Formula & Space group & Method & Remark & Result \\
\hline
monoclinic barium lanthanum selenide (Ba$_5$LaSe$_6$) & C2/m, monoclinic & r²SCAN+rVV10 & - & plasma energy 2.29 eV; r.m.s. Fermi speed 5.26 ×10⁵ m/s; ρ·λ 50.8 ×10⁻¹⁶ Ω m²; ω$_p$,min 2.13 eV; largest intraband plasma frequency 2.51 eV; best-axis ρλ 42.8 ×10⁻¹⁶ Ω m² \\
PtF4 & Cmce & r²SCAN+rVV10 & - & nearest-neighbour Pt–F distance 1.91 Å \\
monoclinic intermetallic La$_2$Mg$_3$Ag$_2$ & C2/m, monoclinic & r²SCAN & - & La 5d electron count per atom (filled states) 2.6; lanthanum 5d band centre (filled states only, Fermi level at zero) -1.54 eV; La 4f electron count per atom (filled states) 0.1; lanthanum 4f band centre (filled states only, Fermi level at zero) -1.46 eV; Ag 4d electron count per atom (filled states) 9.8; silver 4d band centre (filled states only, Fermi level at zero) -5.41 eV \\
monoclinic lead manganese rhenium oxide (Pb$_2$MnReO$_6$) & C2/m, monoclinic & r²SCAN+U & - & V/N 13.0 Å^3/atom \\
cubic intermetallic MgZrIrCu & F$\bar{4}$3m, cubic & r²SCAN & - & Zr 4d electron count per atom (filled states) 3.3; zirconium 4d band centre (filled states only, Fermi level at zero) -2.77 eV; Ir 5d electron count per atom (filled states) 8.2; iridium 5d band centre (filled states only, Fermi level at zero) -2.92 eV; Cu 3d electron count per atom (filled states) 9.7; copper 3d band centre (filled states only, Fermi level at zero) -3.39 eV \\
tetragonal magnesium gallium nitride (Mg$_4$Ga$_2$N) & I4$_1$/amd, tetragonal & r²SCAN & - & K$_0$ 74 GPa \\
tetragonal intermetallic LaZn$_3$Ga$_4$ & P4/mmm, tetragonal & r²SCAN & - & ρλ along the worst axis 37.0 ×10⁻¹⁶ Ω m² \\
hexagonal hafnium gallium arsenide (Hf$_6$GaAs$_2$) & P$\bar{6}$2m, hexagonal & r²SCAN & - & σ$_{abs}$/V for a small spherical nanoparticle in water at λ = 400–700 nm 16 μm²/μm³; σ$_{abs}$/V for a small spherical nanoparticle in water at λ = 700–1350 nm 3.4 μm²/μm³ \\
Sr2InSbO6 & P21/c & r²SCAN & - & hole mass 7° off [10$\bar{1}$] 2.2 m_0; valence-band hole effective mass at an angle of 26° to the reciprocal axis a* 2.3 m_0; b-axis hole mass m$_h$,b 2.6 m_0 \\
hexagonal intermetallic Mg$_3$Ag$_3$Sn & P6$_3$/m, hexagonal & r²SCAN & - & nearest-neighbour Mg–Ag distance 2.83 Å; nearest-neighbour Mg–Sn distance 3.05 Å \\
trigonal cesium lithium iridium fluoride (CsLiIrF$_6$) & P312, trigonal & r²SCAN & - & hole effective mass in the ab plane 41 m_0; c-axis hole effective mass 39 m_0 \\
tetragonal vanadium copper antimonide (VCuSb) & P4/nmm, tetragonal & r²SCAN & With all its spins parallel, the crystal lies 77 meV per spin above this order in r2SCAN, which is far less than in the model. So its spins don't follow the model, and none of these values can be relied on & mean V spin magnetic moment including the spin polarization it induces 1.39 μB \\
C12H8Cl2N4Pd & P21/c & r²SCAN+rVV10 & - & conduction-band effective mass 5.00 m_0 \\
monoclinic CaHfSi$_2$O$_7$ & C2, monoclinic & r²SCAN & - & zz component of the Ca electric-field-gradient tensor in its principal axis system 5.77 ×10²¹ V/m²; quadrupole asymmetry parameter for calcium 0.47; magnitude of C$_Q$(Ca) 5.69 MHz; highest Ca NQR frequency 1.19 MHz; zz component of the Hf electric-field-gradient tensor in its principal axis system 14.1 ×10²¹ V/m²; quadrupole asymmetry parameter for hafnium 0.98 \\
orthorhombic intermetallic Sc$_4$Cu$_3$Zn & Pmmm, orthorhombic & r²SCAN & - & PDOS(E$_F$) of scandium 3d orbitals per eV per atom of Sc 0.84; PDOS(E$_F$) of copper 3d orbitals per eV per atom of Cu 0.10; PDOS(E$_F$) of zinc 3d orbitals per eV per atom of Zn 0.017 \\
cubic Ba$_2$MnTeO$_6$ & Fm$\bar{3}$m, cubic & r²SCAN+U & - & average QTAIM charge of Ba 1.60 e; average QTAIM charge of Mn 1.60 e; average QTAIM charge of Te 3.35 e; average QTAIM charge of O -1.36 e \\
monoclinic C$_{13}$H$_{11}$ClN$_2$O$_2$ & P2$_1$, monoclinic & r²SCAN+rVV10 & - & V/N 9.9 Å^3/atom \\
orthorhombic Y$_4$SnAsS$_2$ & Imma, orthorhombic & r²SCAN & - & V/N 24.4 Å^3/atom \\
trigonal intermetallic YScPt$_2$Ga$_2$ & P$\bar{3}$m1, trigonal & r²SCAN & - & interband part of Im ε(ω) at a photon energy of 3 eV 13; interband part of Im ε(ω) at a photon energy of 5 eV 8.5 \\
PdVSe5 & Cmcm & r²SCAN+rVV10 & - & real part of the dielectric constant at a wavelength of 633 nm 1.5; imaginary permittivity ε″ at 633 nm 15 \\
tetragonal intermetallic TaV$_5$Mo$_4$ & P4/mmm, tetragonal & r²SCAN & - & σ$_{abs}$/V for a small spherical nanoparticle in water at λ = 400–700 nm 10 μm²/μm³; σ$_{abs}$/V for a small spherical nanoparticle in water at λ = 700–1350 nm 4.2 μm²/μm³ \\
tetragonal intermetallic ScMg$_2$Pt$_9$ & P4/mmm, tetragonal & r²SCAN & - & density of states at the Fermi level 0.81 per eV per atom \\
orthorhombic intermetallic CaSn$_5$ & Cmmm, orthorhombic & r²SCAN & - & Sn 5s electron count per atom (filled states) 1.6; tin 5s band centre (filled states only, Fermi level at zero) -6.86 eV; Sn 5p electron count per atom (filled states) 2.6; tin 5p band centre (filled states only, Fermi level at zero) -2.79 eV \\
trigonal La$_2$H$_2$ICl$_3$ & P3m1, trigonal & r²SCAN+rVV10 & - & I 5p-band center vs. VBM (occupied states) -1.09 eV; Cl 3p electron count per atom (filled states) 5.4; Cl 3p-band center vs. VBM (occupied states) -2.71 eV \\
monoclinic Ti$_4$Mo$_2$C$_3$P$_3$ & C2/c, monoclinic & r²SCAN & - & density of states at the Fermi level 0.34 per eV per atom \\
V4OF11 & C2 & r²SCAN+U & - & net spin moment 0.44 μB per atom \\
tetragonal intermetallic VNiIrGa & I$\bar{4}$m2, tetragonal & r²SCAN & - & logarithmic volume derivative of the magnetic moment 1.34; modulus of hydrostatic compression 230 GPa \\
triclinic C$_4$H$_{14}$F$_6$N$_8$S$_2$Si & P$\bar{1}$, triclinic & r²SCAN+rVV10 & - & Si 3p electron count per atom (filled states) 0.6; Si 3p-band center vs. VBM (occupied states) -6.54 eV; C 2p electron count per atom (filled states) 1.8; C 2p-band center vs. VBM (occupied states) -6.46 eV; N 2p electron count per atom (filled states) 3.8; N 2p-band center vs. VBM (occupied states) -5.81 eV \\
tetragonal strontium lead chloride (SrPbCl$_4$) & I4$_1$/amd, tetragonal & r²SCAN+rVV10 & - & hole effective mass in the ab plane 1.3 m_0; c-axis hole effective mass 5.2 m_0 \\
tetragonal intermetallic FePd$_5$Au$_2$ & I4/mmm, tetragonal & r²SCAN & - & net spin moment 0.58 μB per atom \\
triclinic CsHgAsO$_4$ & P$\bar{1}$, triclinic & r²SCAN & - & As 4p electron count per atom (filled states) 1.2; As 4p-band center vs. VBM (occupied states) -4.40 eV; O 2p electron count per atom (filled states) 5.0; O 2p-band center vs. VBM (occupied states) -2.31 eV \\
triclinic Cs$_2$Cu$_2$P$_6$O$_{18}$·8H$_2$O & P$\bar{1}$, triclinic & r²SCAN & - & net spin moment 0.02 μB per atom \\